DFT results

Q: What does r2SCAN meta-GGA give for ordered K0.5Li0.5NbO3 (R3) (remark: doubtful)?
A: The CBM effective mass is 2.22 m_e.

Task: estimate the DFT (PBEsol) result for FeCoNi2 (Pmmm) (on the lattice of FeCoPt2).
Answer: near-Fermi-level density of states (DOS, window half-width ≈ 0.2 eV) 1.064 states/eV per atom, mean Fermi velocity ⟨v_F⟩ 2.482 10⁵ m/s, near-E_F spin polarization -67.81 %, maximum spin magnetic moment on a single atom 2.957 μ_B, free-carrier plasma energy averaged over all directions 5.731 eV and ρ × λ (directional average) 9.158 10⁻¹⁶ Ω m²

Q: What does WC give for LuCuS2 (P3m1)?
A: The calculated lowest direct band-gap energy E_dir is 1.794 eV.

Q: What does r2SCAN meta-GGA give for Cd4CsP3 (R-3m)?
A: The CBM effective mass is 0.08 m_e.

Task: estimate the r2SCAN+D3(BJ) result for W2O3S3 (Cmm2).
Answer: calculated bandgap energy 0.0 eV

Q: What does DFT (PBEsol) give for ordered Zr0.5Ti0.5CoSb (P-4m2)?
A: The formation energy per atom is -0.8 eV atom⁻¹.

Q: What does DFT-LDA give for MoTi3N2 (Imm2) (uniaxial [010] strain of -1.5%)?
A: The volume per atom is 12 Å³ per atom.

Task: estimate the WC result for rock-salt LuBi (Fm-3m) (+0.8% uniaxial strain along [111]).
Answer: near-Fermi-level density of states (DOS, window half-width ≈ 0.2 eV) 0.151 states/eV per atom, mean Fermi velocity ⟨v_F⟩ 7.786 10⁵ m/s, elastic strain energy 0.370 meV atom⁻¹ and uniaxial tensile stress (negative in compression) 0.510 GPa

Q: What does GFN1-xTB (tight binding) give for BAs (P-6m2)?
A: The elastic stiffness constant C33 is 23.25 GPa and the elastic stiffness constant C44 is 1.67 GPa.

Q: What does DFT-LDA give for Y2PCl3 (P4/mmm) (biaxial ε_∥ = +1.5%, (100) plane)?
A: The calculated bandgap energy is 0.0 eV.

Task: estimate the DFT (PBE) result for Au2AgSb2 (I4/mmm).
Answer: volumetric mass density 10.56 g/cm3, average nearest-neighbor distance ⟨d_NN⟩ 2.931 Å, unit-cell parameter a 3.923 Å, cell length c 15.23 Å and ⟨d_NN⟩ (Ag site, 16-fold coordination) 3.653 Å

Task: estimate the DFT (PBEsol) result for ordered YSc0.5In0.5N2 (Cm).
Answer: calculated bandgap energy 0.9 eV

Q: What does MACE-MPA-0 (machine-learned potential) give for Fe3Mn (P4/mmm)?
A: The volume per atom is 11 Å³ per atom.

Q: What does DFT (PBEsol) give for ordered In1.5Al0.5O3 (R3)?
A: The elastic stiffness constant C13 is 107.4 GPa, the elastic stiffness constant C33 is 233.1 GPa, the elastic stiffness constant C44 is 70.49 GPa, the VRH Poisson's ratio is 0.310, the longitudinal acoustic velocity (polycrystalline average) is 6.447 km s⁻¹ and the transverse acoustic velocity v_T in polycrystalline form is 3.386 km s⁻¹.

Q: What does DFT (PBE) give for SiSe2 (C2)?
A: The harmonic mean of the directional hole effective masses is 1.196 m_e.

Q: What does r2SCAN meta-GGA give for rock-salt TiN (Fm-3m)?
A: The near-Fermi-level density of states (DOS, window half-width ≈ 0.2 eV) is 0.411 states/eV per atom, the mean Fermi velocity ⟨v_F⟩ is 7.248 10⁵ m/s, the G_Hill is 201.8 GPa, the E_VRH is 494.6 GPa, the elastic stiffness constant C11 is 621.5 GPa and the elastic stiffness constant C12 is 139.6 GPa.
Experiment gives it a shear modulus of 192 GPa (cubic), a Young's modulus of 450 GPa (298 K), a C11 of 631 GPa (cubic) and a C12 of 165 GPa (cubic).

Task: estimate the HSE06 hybrid DFT result for LaCuOS (P4/nmm) (-2% biaxial strain in the (001) plane).
Answer: calculated bandgap energy 2.9 eV
When unstrained LaCuOS (tetragonal, P4/nmm) is measured, the band gap is 3.14 eV (direct).

Task: estimate the DFT-LDA result for SrO (P63/mmc) (initially P63/mmc).
Answer: E − E_rocksalt 94.11 meV atom⁻¹

Task: estimate the DFT-LDA result for Ge2VSbTe5 (P3m1).
Answer: near-Fermi-level density of states (DOS, window half-width ≈ 0.2 eV) 0.452 states/eV per atom, near-E_F spin polarization 91.21 % and maximum spin magnetic moment on a single atom 2.081 μ_B

Q: What does DFT (PBEsol) give for Sn4SeTe3 (P4/mmm) (-3% biaxial strain in the (001) plane) (remark: without LO-TO splitting)?
A: The highest-frequency Γ mode without LO–TO splitting is 121 cm-1.

Task: estimate the DFT (PBEsol) result for SnZrBa2O6 (P4/mmm).
Answer: CBM effective mass 0.31 m_e

Task: estimate the DFT-LDA result for K6IrCrF12 (R-3m) (at 4 GPa).
Answer: maximum spin magnetic moment on a single atom 2.679 μ_B

Q: What does EAM (force field) give for Ni2Pd3PtFe2 (Pmm2)?
A: The volume per atom is 13 Å³ per atom.

Task: estimate the SCAN result for InGaTe2 (I4cm).
Answer: near-Fermi-level density of states (DOS, window half-width ≈ 0.2 eV) 0.060 states/eV per atom